Calculated properties

formula	space group	method	lattice vibrational free energy at 50 K [meV per atom]	lattice vibrational free energy at 100 K [meV per atom]	lattice vibrational free energy at 200 K [meV per atom]	lattice vibrational free energy at 298 K [meV per atom]	lattice vibrational free energy at 600 K [meV per atom]	lattice vibrational free energy at 1000 K [meV per atom]
CsCrCl3	C2/c	r²SCAN+U+rVV10	25	19	-6	-42	-195	-458
CdI2-type SnSe2	-	r²SCAN+rVV10	25	20	-4	-38	-188	-445
Gd6OsO12	R-3, no. 148	r2SCAN	57	55	43	24	-74	-260
C10H6CoN6NaO8	P-1, no. 2	r²SCAN+rVV10	164	162	156	146	90	-25
ZnAlON	Pmc21	r2SCAN	79	78	71	58	-16	-168
WRu3	Pmmn, no. 59	r2SCAN	32	29	12	-16	-143	-372
Na2Co(HPO3)2	P212121, no. 19	r²SCAN+U	107	105	96	81	3	-150
beta-MnO2	-	r²SCAN+U	83	82	78	67	3	-137
Mg8B5N10I	Imma, no. 74	r2SCAN	95	94	87	73	1	-147
LaNi	Cmcm	r2SCAN	15	6	-26	-70	-251	-551
K2CoO2	P21/c	r²SCAN+U	42	39	21	-6	-129	-350
LiCa3SbO6	R-3c, no. 167	r2SCAN	60	59	49	31	-61	-239
BaNiC2	Amm2, no. 38	r2SCAN	68	65	53	32	-69	-257
Ba2V3O9	P21, no. 4	r²SCAN+U	68	65	53	34	-62	-244
Ba3Ge6O9N4	P3, no. 143	r2SCAN	70	67	56	37	-57	-236
C5H5ClCuN2O3	C2/c	r²SCAN+rVV10	176	175	168	157	100	-17
Sm3SbO3	C2/m, no. 12	r2SCAN	42	38	22	-5	-126	-346
MgGaF5	C2221, no. 20	r2SCAN	59	58	49	32	-57	-231
CdI2-type SiS2	-	r²SCAN+rVV10	56	55	47	30	-59	-234
MgTa2O6	Pmn21	r2SCAN	69	68	60	44	-39	-204
AtCl3	Cmc21, no. 36	r²SCAN+rVV10	23	16	-13	-52	-216	-493
GeVO4	I-4	r²SCAN+U	75	73	62	44	-44	-215
CuPt3O8	R-3m, no. 166	r²SCAN+rVV10	74	73	65	51	-26	-183
CaCu3Sn4O12	Im-3	r2SCAN	65	64	55	38	-49	-220